Computed values

PBEsol run on rhombohedral Ir4Sb4Se3S (R3), lattice fixed to that of Ir4Bi4Se3S finished: lowest optical phonon at the zone centre (negative if imaginary) = 95.35 cm⁻¹
r2SCAN run on orthorhombic V3C4 (Immm), lattice fixed to that of V3B4 finished: density of states within about 0.2 eV of the Fermi level = 0.478 states/eV per atom
HSE06+D3(BJ) run on tetragonal Bi3S3O2 (I4/mmm) finished: formation energy = -0.82 eV/atom
PBEsol run on monoclinic TaMo2N (C2/m) finished: lowest optical phonon at the zone centre (negative if imaginary) = 122.5 cm⁻¹
MACE-MPA-0 (machine-learned potential) run on Cu2ZnSiS2Se2 (C2) finished: bulk modulus = 68 GPa
r2SCAN run on monoclinic MgCdZn2S4 (Cm), +1.6% biaxial strain parallel to (001) (remark: without LO-TO splitting) finished: highest zone-center phonon frequency = 344 cm-1
HSE06 run on monoclinic Cd3ZnSe3Te (Cm), under an applied pressure of 4.5 GPa finished: volume = 26.8 Å³/atom
SOGGA run on hexagonal Ir2Te (P6_3/mmc) finished: formation energy = 0.35 eV/atom
r2SCAN+rVV10 run on orthorhombic tin monoxide (SnO) (Pca2_1), under an applied pressure of 6 GPa finished: lowest optical phonon at the zone centre (negative if imaginary) = 77.43 cm⁻¹
SCAN+rVV10 run on orthorhombic Zr3SeS (Cmcm) (remark: doubtful: it includes the strain energy of another functional's geometry) finished: formation energy = -1.32 eV/atom
HSE06 run on D03-ordered triiron aluminide, +3.6% biaxial strain parallel to (111) finished: lowest optical phonon at the zone centre (negative if imaginary) = 188.1 cm⁻¹
PBEsol run on cubic La3Ge (Pm-3m) (remark: doubtful) finished: electron-phonon coupling constant λ = 1.698, electrons' mean free path at 300 K = 1.309 nm
r2SCAN run on monoclinic Ac4N2Se2O (Cm) finished: bulk modulus = 50 GPa
PBEsol run on rhombohedral SrMgAl2 (R3m) (remark: without LO-TO splitting) finished: highest zone-center phonon frequency = 358 cm-1
DD-RSH-CAM run on trigonal InAl2N3 (P3m1), +3% [0001] uniaxial strain, lateral dimensions fixed finished: computed band gap = 2.27 eV
r2SCAN run on KCaBiI6 (P312), +1.6% biaxial strain in the (0001) plane finished: lattice constant a = 8.109 Å, lattice constant c = 7.499 Å, density = 4.082 g/cm³, mean distance to the nearest neighbour = 3.164 Å, shortest distance from Bi to its first shell of neighbours = 3.108 Å, longest distance from Bi to its first shell of neighbours = 3.108 Å